First-principles data

r2SCAN gives Tl3AsO4 (P63) an electron DOS effective mass of 0.41 m0, a 300 K effective density of conduction-band states NC of 6.5e+18 cm⁻³, an energy separation to the next conduction band of 0.66 eV, an effective hole mass of 1.8 m0, a density of states effective mass of holes of 5.0 m0 and an effective density of states in the valence band at 300 K of 2.8e+20 cm⁻³.
r2SCAN predicts that ZnMnSc₂C (P4/mmm, no. 123) has an average atomic basin volume of scandium from Bader analysis of 11.3 Å³, an average atomic basin volume of manganese from Bader analysis of 16.0 Å³, an average atomic basin volume of zinc from Bader analysis of 26.5 Å³ and an average atomic basin volume of carbon from Bader analysis of 14.5 Å³.
HSE06 predicts that Ca2CrO4 (Pna21) has a maximum magnitude of the atomic-sphere moment μ(Cr) of 1.57 μ_B.
r²SCAN+rVV10 shifted to the HSE06 gap gives C₁₄H₁₂Cl₂OS (P1, no. 1) a n (λ = 589 nm, E at 57° to b) of 1.77, a n (λ = 589 nm, E at 41° to b) of 1.81 and a principal index of refraction at λ = 589 nm with vibration direction 19° from c of 1.92.
r²SCAN+rVV10 predicts that C8H7KO2S (P21/c) has a 3p orbital population per K atom (occupied states) of 6.0, a K 3p-band center vs. VBM (occupied states) of -12.45 eV, a 1s orbital population per H atom (occupied states) of 0.7, a H 1s-band center vs. VBM (occupied states) of -5.86 eV, a 2p orbital population per C atom (occupied states) of 2.7 and a C 2p-band center vs. VBM (occupied states) of -5.25 eV.
r2SCAN predicts that Ga₅Ir (I4/mcm, no. 140) has an elastic stiffness C11 of 157 GPa, an elastic stiffness C12 of 45.2 GPa, an elastic stiffness C13 of 80.4 GPa, an elastic stiffness C33 of 280 GPa, an elastic stiffness C44 of 23.8 GPa and an elastic stiffness C66 of 54.1 GPa.
r2SCAN gives AlTiGe (P4/nmm, no. 129) an ε2^inter(3 eV) of 24 and an ε2^inter(5 eV) of 17.
r2SCAN gives RhBaAs₂ (Cmcm, no. 63) a mean atoms-in-molecules (AIM) charge on Ba of 1.29 e, a mean atoms-in-molecules (AIM) charge on Rh of -0.35 e and a mean atoms-in-molecules (AIM) charge on As of -0.47 e.
r²SCAN+rVV10 gives UBi₃Tl₃S₈ (R3̄m, no. 166) a max. atomic-sphere spin moment ms of 1.92 μ_B.
r2SCAN predicts that ordered V₂W₀.₅Mo₂.₅ (P4/mmm, no. 123) has an orbital-resolved DOS at EF for V 3d (eV⁻¹ per V atom) of 0.53, an orbital-resolved DOS at EF for W 5d (eV⁻¹ per W atom) of 0.26 and an orbital-resolved DOS at EF for Mo 4d (eV⁻¹ per Mo atom) of 0.40.
r²SCAN+rVV10 gives YHoNBr₃ (C2/m, no. 12) an average atomic basin volume of holmium from Bader analysis of 15.2 Å³, an average atomic basin volume of yttrium from Bader analysis of 14.5 Å³, an average atomic basin volume of nitrogen from Bader analysis of 17.5 Å³ and an average atomic basin volume of bromine from Bader analysis of 34.5 Å³.
r²SCAN + spin-orbit coupling predicts that AmAl₂Se₄ (Cccm, no. 66) has an anisotropy constant K of 4.00 MJ/m³ and an E_MAE of 4.5 meV per magnetic atom.
r2SCAN gives InAsS₄ (I4̄, no. 82) a r2SCAN gap without SOC of 2.16 eV.
r2SCAN gives AuRh₅Mg₆ (Cmmm, no. 65) an ε2^inter(3 eV) of 7.9 and an ε2^inter(5 eV) of 5.3.
r2SCAN gives AlZn₅Cu₄ (C2/m, no. 12) an atomic volume of 13.7 A^3/atom.
r2SCAN gives Zn₁₃Cu₃ (Amm2, no. 38) a mean atoms-in-molecules (AIM) charge on Cu of -0.15 e and a mean atoms-in-molecules (AIM) charge on Zn of 0.04 e.
r²SCAN+rVV10 gives ZrNp₃Cs₃S₈ (R3̄m, no. 166) a 5p orbital population per Cs atom (occupied states) of 6.0, a Cs 5p-band center vs. VBM (occupied states) of -9.73 eV, a 6d orbital population per Np atom (occupied states) of 1.9, a 5f orbital population per Np atom (occupied states) of 4.2, a Np 5f-band center vs. VBM (occupied states) of -0.80 eV and a 4d orbital population per Zr atom (occupied states) of 2.5.
r²SCAN+rVV10 gives C₈H₂₀Br₂CoO₆ (P1̄, no. 2) an elastic stiffness C11 of 27.9 GPa, an elastic stiffness C12 of 14.3 GPa, an elastic stiffness C13 of 8.9 GPa, an elastic stiffness C22 of 41.2 GPa, an elastic stiffness C23 of 8.2 GPa and an elastic stiffness C33 of 22.8 GPa.
r2SCAN gives CsH₅P₂O₆ (C2/c, no. 15) a hole effective mass at 3° from the c axis of 3.2 m0 and a mh* (3° from a*) of 18 m0.
r2SCAN predicts that AuRuNb₂ (I4/mmm, no. 139) has a width of the hyperbolic region of 0.00 eV and a mean imaginary part of the interband dielectric function from 800 to 2500 nm of 34.
r2SCAN gives Cu₄Ba₂GeSb₃ (P4̄m2, no. 115) an elastic stiffness C11 of 101 GPa, an elastic stiffness C12 of 48.1 GPa, an elastic stiffness C13 of 46.9 GPa, an elastic stiffness C33 of 95.0 GPa, an elastic stiffness C44 of 35.4 GPa and an elastic stiffness C66 of 36.0 GPa.
r2SCAN predicts that InPd₇Ge₂ (I4/mmm, no. 139) has a CIELAB lightness of 81, an a* value of 1, a b* value of 6 and a C* value in CIELAB color space of 6.
r2SCAN gives AlFe₂Ge (Fm3̄m, no. 225) a mean atoms-in-molecules (AIM) charge on Fe of -0.84 e, a mean atoms-in-molecules (AIM) charge on Al of 1.99 e and a mean atoms-in-molecules (AIM) charge on Ge of -0.31 e.
r2SCAN gives W₃B₂ (P4/mbm, no. 127) a K0 of 350 GPa.